DFT results

Nb2CN in P4/mmm; GGA-PBEsol; E_f: -0.94 eV per atom
NiAs-type nickel(II) telluride in P63/mmc, no. 194, neutral tellurium-on-nickel antisite (Te_Ni), 32-atom supercell at +0.5% (0001) epitaxial strain; r²SCAN; near-Fermi-level density of states (DOS, window half-width ≈ 0.4 eV): 0.607 states/eV per atom